{"compound": "amorphous InGaZnO4 of low density (5.24 g/cm³)", "system": "In atom (neighbours O at 2.05, 2.09 and 2.14 Å; nearest metal Zn at 3.03 Å; 3.3 Å from the defect) with the most spin in its sphere at an O vacancy holding one H (charge 0; as H on metal; the missing O was bonded to 2 In and 2 Zn; nearest metals Zn at 1.8 Å, Zn at 2.0 Å, Ga at 3.3 Å, In at 3.3 Å and In at 3.4 Å)", "method": "HSE06 on r2SCAN geometries", "remark": "not checked against measurements; a learned potential made the glass; it may ionize in a larger cell; this method's Ga and In couplings were 30 to 70% too small in two measured radicals; the isotropic part lacks core polarization; this form is never the stable one in HSE06", "isotropic hyperfine constant A_iso of ¹¹⁵In [MHz]": 5640, "principal hyperfine parameter Aii of ¹¹⁵In (smallest in magnitude) [MHz]": 5560, "¹¹⁵In hyperfine coupling tensor principal component (intermediate in magnitude) [MHz]": 5566, "largest-magnitude principal value of the ¹¹⁵In hyperfine tensor [MHz]": 5793}
{"compound": "amorphous indium-gallium oxide (1:1 In:Ga)", "system": "In atom (neighbours O at 2.01, 2.06, 2.09, 2.27 and 2.54 Å; nearest metal Ga at 3.30 Å; 3.92 Å from the defect) at an O vacancy with one H 3.2 Å away (charge 0; as H on metal; the missing O was bonded to 1 In and 2 Ga; the metals nearest to the vacant site are In at 1.6 Å, Ga at 2.0 Å, Ga at 2.7 Å, Ga at 3.5 Å and In at 3.7 Å)", "method": "LAK on r2SCAN geometries", "remark": "not checked against measurements; a learned potential made the glass; the isotropic part lacks core polarization; this form is never the stable one in HSE06", "isotropic hyperfine constant A_iso of ¹¹⁵In [MHz]": 52.4, "principal hyperfine parameter Aii of ¹¹⁵In (smallest in magnitude) [MHz]": 50.1, "¹¹⁵In hyperfine coupling tensor principal component (intermediate in magnitude) [MHz]": 50.4, "largest-magnitude principal value of the ¹¹⁵In hyperfine tensor [MHz]": 56.8}
{"compound": "a-InGaZnO (In:Ga:Zn = 1:1:4)", "system": "In atom (neighbours O at 2.06, 2.11, 2.13, 2.25, 2.29 and 2.62 Å; nearest metal Ga at 2.92 Å; 5.06 Å from the defect) at an O vacancy holding one H (charge 0; as H on metal; the missing O was bonded to 2 Ga and 2 Zn; nearest metals Ga at 1.8 Å, Zn at 1.8 Å, Zn at 2.5 Å, Ga at 2.6 Å and Zn at 3.3 Å)", "method": "LAK on r2SCAN geometries", "remark": "not checked against measurements; a learned potential made the glass; it may ionize in a larger cell; the isotropic part lacks core polarization; this form is never the stable one in HSE06", "isotropic hyperfine constant A_iso of ¹¹⁵In [MHz]": 73.4, "principal hyperfine parameter Aii of ¹¹⁵In (smallest in magnitude) [MHz]": 71.7, "¹¹⁵In hyperfine coupling tensor principal component (intermediate in magnitude) [MHz]": 71.8, "largest-magnitude principal value of the ¹¹⁵In hyperfine tensor [MHz]": 76.5}
{"compound": "a-InGaZnO (In:Ga:Zn = 10:1:1)", "system": "In atom (neighbours O at 2.02, 2.10, 2.11, 2.12 and 2.33 Å; nearest metal In at 3.09 Å; 4.46 Å from the defect) at an O vacancy (charge +1; the missing O was bonded to 3 In; nearest metals In at 2.2 Å, In at 2.3 Å, In at 2.8 Å, Zn at 3.6 Å and In at 3.7 Å)", "method": "LAK on r2SCAN geometries", "remark": "not checked against measurements; a learned potential made the glass; it may ionize in a larger cell; the isotropic part lacks core polarization; this form is never the stable one in HSE06", "isotropic hyperfine constant A_iso of ¹¹⁵In [MHz]": 78.2, "principal hyperfine parameter Aii of ¹¹⁵In (smallest in magnitude) [MHz]": 74.0, "¹¹⁵In hyperfine coupling tensor principal component (intermediate in magnitude) [MHz]": 74.6, "largest-magnitude principal value of the ¹¹⁵In hyperfine tensor [MHz]": 86.1}
{"compound": "a-InGaZnO (In:Ga:Zn = 2:3:1)", "system": "In atom (neighbours O at 2.07, 2.12, 2.15, 2.16 and 2.44 Å; H at 2.07 Å; nearest metal Zn at 3.00 Å; 2.07 Å from the defect) at an O vacancy with one H 2.3 Å away (charge 0; as H on metal; the missing O was bonded to 2 In and 1 Ga; the metals nearest to the vacant site are Ga at 1.7 Å, In at 1.8 Å, In at 2.5 Å, Ga at 2.9 Å and Zn at 3.1 Å)", "method": "r2SCAN", "remark": "not checked against measurements; a learned potential made the glass; this method's Ga and In couplings were 30 to 70% too small in two measured radicals; the isotropic part lacks core polarization; this form is never the stable one in HSE06", "isotropic hyperfine constant A_iso of ¹¹⁵In [MHz]": 311, "principal hyperfine parameter Aii of ¹¹⁵In (smallest in magnitude) [MHz]": 285, "¹¹⁵In hyperfine coupling tensor principal component (intermediate in magnitude) [MHz]": 287, "largest-magnitude principal value of the ¹¹⁵In hyperfine tensor [MHz]": 360}
{"compound": "a-InGaZnO (In:Ga:Zn = 3:1:2)", "system": "metal with the most spin at an O vacancy holding one H (charge 0; with one electron trapped on metals)", "method": "LAK on r2SCAN geometries", "remark": "not checked against measurements; a learned potential made the glass; the isotropic part lacks core polarization; such forms are almost never the stable ones; most sites may ionize in a larger cell", "mean ¹¹⁵In Fermi-contact coupling over 4 sites that are In [MHz]": 5882, "¹¹⁵In contact hyperfine constant (min over sites where that atom is In, N = 4) [MHz]": 2300, "isotropic part of the ¹¹⁵In hyperfine tensor (highest across 4 sites where the atom concerned is In) [MHz]": 7444, "1σ of the isotropic ¹¹⁵In HFC over 4 sites where that metal is In [MHz]": 2422}
{"compound": "a-InGaZnO (In:Ga:Zn = 4:1:1)", "system": "In atom (neighbours O at 2.04, 2.09, 2.12, 2.16 and 2.37 Å; nearest metal In at 2.98 Å; 2.83 Å from the defect) at an O vacancy holding one H (charge 0; as H on metal; the missing O was bonded to 3 In; nearest metals In at 1.9 Å, In at 2.3 Å, In at 2.8 Å, In at 3.1 Å and Ga at 3.1 Å)", "method": "HSE06 on r2SCAN geometries", "remark": "not checked against measurements; a learned potential made the glass; the structure isn't a minimum in HSE06; this method's Ga and In couplings were 30 to 70% too small in two measured radicals; the isotropic part lacks core polarization; this form is never the stable one in HSE06", "isotropic hyperfine constant A_iso of ¹¹⁵In [MHz]": 110, "principal hyperfine parameter Aii of ¹¹⁵In (smallest in magnitude) [MHz]": 105, "¹¹⁵In hyperfine coupling tensor principal component (intermediate in magnitude) [MHz]": 106, "largest-magnitude principal value of the ¹¹⁵In hyperfine tensor [MHz]": 118}
{"compound": "a-InGaZnO (In:Ga:Zn = 1:3:6)", "system": "In atom (neighbours O at 2.10, 2.11, 2.13, 2.21 and 2.29 Å; nearest metal Zn at 3.19 Å; 4.59 Å from the defect) at an O vacancy holding one H (charge 0; as H on metal; the missing O was bonded to 1 Ga and 3 Zn; nearest metals Zn at 1.5 Å, Zn at 1.9 Å, Zn at 2.3 Å, Ga at 2.5 Å and In at 3.6 Å)", "method": "LAK on r2SCAN geometries", "remark": "not checked against measurements; a learned potential made the glass; it may ionize in a larger cell; the isotropic part lacks core polarization; this form is never the stable one in HSE06", "isotropic hyperfine constant A_iso of ¹¹⁵In [MHz]": 160, "principal hyperfine parameter Aii of ¹¹⁵In (smallest in magnitude) [MHz]": 155, "¹¹⁵In hyperfine coupling tensor principal component (intermediate in magnitude) [MHz]": 155, "largest-magnitude principal value of the ¹¹⁵In hyperfine tensor [MHz]": 170}